{"formula": "F5K2Pd", "sg": "Cmcm", "case": "(110) face", "xc": "HSE06, as a correction to r2SCAN+rVV10", "remark": "about 2.1 eV more on a face of like energy", "ionization potential from the HSE06 hybrid functional [eV]": 5.30, "HSE06 electron affinity of the most stable surface [eV]": 2.34}
{"formula": "Al8O14Si", "sg": "Pmc2_1", "case": "(100) face, atoms: as cut", "xc": "HSE06, as a correction to r2SCAN", "remark": "a learned potential puts a cut that couldn't be used 0.58 J/m² lower", "ionization potential from the HSE06 hybrid functional [eV]": 6.41, "electron affinity (EA) from the HSE06 hybrid functional [eV]": 1.29}